(10-10)-oriented ScHf2N3 surface (P-3m1, trigonal), 8.2 Å thick by SOGGA → density of states within about 0.2 eV of the Fermi energy 0.356 states/eV per atom
Hf2TaGe6 (C222, orthorhombic) by PET-OMAD-S (machine-learned potential) → shear modulus (VRH average) 88.48 GPa, aggregate Young's modulus Y (VRH) 216.8 GPa, ν (Hill average) 0.225, longitudinal sound velocity vl (polycrystalline) 4.821 km/s, polycrystalline transverse sound velocity 2.872 km/s, Debye temperature from elastic wave velocities 370.0 K
(11-20)-oriented BaZrPd2Sb2 surface (P-3m1, trigonal), 6.8 Å thick by DFT (PBEsol) → surface energy σ 0.97 J m-2
(010)-oriented Hf3Pd2NiGaAl2 surface (Amm2, orthorhombic), 12.2 Å thick by r²SCAN+rVV10 → vacuum work function 4.18 eV
(001)-oriented ZnVO3 surface (P-1, triclinic), 5.0 Å thick by r²SCAN+rVV10 (remark: doubtful: it includes the strain energy of another functional's geometry) → surface energy σ 0.63 J m-2
MoRu2Co (P-6m2, hexagonal) by HISS → computed energy gap 0.00 eV
(111)-oriented cobalt metal surface (Fm-3m, cubic), 10.0 Å thick by DFT (PBEsol) → net spin moment 1.65 μ_B/atom
ordered Ba0.8Ca0.2F2 (I4/m, tetragonal), neutral F vacancy defect (7-fold site), supercell of 30 atoms by DFT (r2SCAN) → computed largest Eg near the Fermi energy 5.794 eV, computed ε(lowest unoccupied) − ε(highest occupied) 0.697 eV
Ni3Cu2 (R-3m), (10-11) surface, 6.4 Å film by PBEsol+DMFT → largest screened d-shell local moment in the paramagnetic phase 0.724 Bohr magnetons, maximum instantaneous local moment of a d shell 1.036 Bohr magnetons, quasiparticle mass enhancement 3.294
ScTi15Ni8 (R-3m) by DFT (r2SCAN) → lattice parameter a 8.068 angstrom, unit cell dimension c 19.22 angstrom
Ag3InSn2 (Cmcm, orthorhombic) by PET-MAD-S 1.6 (machine-learned potential) → shear modulus (VRH average) 16.46 GPa, aggregate Young's modulus Y (VRH) 44.92 GPa, ν (Hill average) 0.364, longitudinal sound velocity vl (polycrystalline) 3.041 km/s, polycrystalline transverse sound velocity 1.404 km/s, Debye temperature from elastic wave velocities 167.0 K
RbSbS2 (P-1, triclinic), neutral Rb vacancy defect (site 1 of 2), 32-atom cell, chemical potentials of the pure elements by PET-OMat-S (machine-learned potential) → formation energy 2.75 eV
ZrIrSi (Pnma) by DFT (r2SCAN) → E_form -1.20 eV/atom
3C-aluminium nitride, substitutional Ru on the Al site, 6.25% Ru-doped by PBEsol0 → computed ε(lowest unoccupied) − ε(highest occupied) 0.000 eV, total magnetic moment per cell 1 Bohr magnetons, maximum local spin moment 0.514 Bohr magnetons
Al8NP7 (P-4m2, tetragonal), neutral N vacancy defect, 64-atom cell, chemical potentials of the pure elements by WC (remark: doubtful: it includes the strain energy of another functional's geometry) → formation energy 4.75 eV
NbW4S10 (Cm), sheet, 1 layer by r²SCAN+D3(BJ) → E_form -0.96 eV/atom
(10-10)-oriented ordered W0.625Mo0.375 surface (R32, rhombohedral), 6.1 Å thick by MACE-MPA-0 (machine-learned potential) → surface energy σ 3.16 J m-2
cubic perovskite strontium titanium trioxide, substitutional Mn on the Ti site, on 1 of 8 sublattice sites by DFT (r2SCAN) → total magnetic moment per cell 3.001 Bohr magnetons, maximum local spin moment 2.749 Bohr magnetons
(10-11)-oriented D019 WIr3 surface, 6.4 Å thick by DFT (PBEsol) → surface energy σ 3.65 J m-2
(100)-oriented Zr4N5 surface (I4/m, tetragonal), 14.4 Å thick by DFT (r2SCAN) → ⟨dNN⟩ 2.119 angstrom, extent of the slab's atomic coordinates along the surface normal 13.75 angstrom, min. internuclear distance 1.978 angstrom
Sn5Ge2Si5 (P3m1, trigonal), neutral Si vacancy defect (site 3 of 5), supercell of 36 atoms by DFT (PBEsol) → density of states within about 0.4 eV of the Fermi energy 0.200 states/eV per atom
(10-10)-oriented Ta5Mo surface (P-3m1, trigonal), 4.0 Å thick by EAM (force field) → surface energy σ 2.50 J m-2
(010)-oriented RbK2SnSb3 surface (Cm, monoclinic), 8.6 Å thick by DFT-LDA → IP 3.21 eV
AlB4N5 (Imm2, orthorhombic), neutral Al vacancy defect, 50-atom cell, chemical potentials of the pure elements by mBEEF (remark: doubtful: it includes the strain energy of another functional's geometry) → formation energy 6.01 eV
Mg4Pt2GaGe (P-6m2) by hybrid DFT (HSE06) → density of states within about 0.2 eV of the Fermi energy 0.133 states/eV per atom
(101)-oriented IrNiSn4 surface (P4/mmm, tetragonal), 10.9 Å thick by DFT (PBEsol) → density of states within about 0.2 eV of the Fermi energy 0.327 states/eV per atom
(100)-oriented FeSb2O6 surface (P42/mnm, tetragonal), 9.4 Å thick by DFT (r2SCAN) → density of states within about 0.2 eV of the Fermi energy 0.210 states/eV per atom
Cs2TcF6 (P-3m1, trigonal), substitutional K on the Cs site, 16.7% K-doped by HSE03+SOC → density of states within about 0.4 eV of the Fermi energy 0.314 states/eV per atom
MgY3Pd2CuAl2 (Amm2, orthorhombic), neutral Cu-on-Pd antisite, 36-atom cell, chemical potentials of the pure elements by DFT (PBEsol) → formation energy 1.34 eV
(001)-oriented TiCoP surface (Pnma, orthorhombic), 6.8 Å thick by DFT-LDA (remark: doubtful: it includes the strain energy of another functional's geometry) → surface energy σ 3.16 J m-2
(100)-oriented Ag2AlBSe4 surface (I-4, tetragonal), 11.5 Å thick by DFT (PBEsol) → IP 5.56 eV
Na4TlI5 (Immm, orthorhombic), substitutional Li on the Na site (site 1 of 2), on 1 of 12 sublattice sites by N12-SX → computed largest Eg near the Fermi energy 3.831 eV, computed ε(lowest unoccupied) − ε(highest occupied) 3.831 eV